Computed values

## Ge(110):H (1 H per top Ge), etch step (*Ge)(*GeH)2GeH + NF2(g) → (*Ge)(*GeH)2Ge• + NHF2(g) (NF2• taking H), lateral cell size: 1.36 nm²
r2SCAN+rVV10 results
remark: its k-points omit Γ, so the gap may be too wide
calculated electronic gap of the starting thin slab model, counting surface states: 2.13 eV
calculated Eg of the thin slab at the TS, surface states included: 0.81 eV
calculated electronic band gap of the thin slab model at the end of the step, including surface states, with any evolved gas removed: 0.82 eV

## gas-phase oxidative addition of CH3OH to [Rh(acac)(cod)] to give [RhH(CH3O)(acac)(cod)], acac: acetylacetonate, cod: 1,5-cyclooctadiene
ωB97M-V//ωB97X-D3(BJ) results
remark: this method missed its lab check on activation energies
enthalpy barrier at 298 K with respect to the free reactants on the singlet potential energy surface: 160.6 kJ mol⁻¹